First-principles data

r²SCAN predicts that Hf2V3Rh in R-3m has an elastic stiffness C11 of 265 GPa, an elastic stiffness C12 of 126 GPa, an elastic stiffness C13 of 146 GPa, an elastic stiffness C33 of 294 GPa, an elastic stiffness C44 of 84.8 GPa and an elastic stiffness C14 of 11.6 GPa. r²SCAN gives LaTiPt2Al in I-4m2 an elastic stiffness C11 of 157 GPa, an elastic stiffness C12 of 116 GPa, an elastic stiffness C13 of 109 GPa, an elastic stiffness C33 of 175 GPa, an elastic stiffness C44 of 29.4 GPa and an elastic stiffness C66 of 32.3 GPa.